Simulation summary

* ordered Hf0.5Ti0.5Ge in No. 38: rev-vdW-DF2 theoretical VBM–CBM gap 0.00 eV
* CoNiSi2Ge2 in No. 160, 2 + 2 superlattice: GGA-PBEsol (remark: doubtful: the average over energy may be far from the value at the Fermi level itself, and can even change the other way) density of electronic states g(E) within roughly 0.4 eV on either side of the Fermi level 0.268 states/eV per atom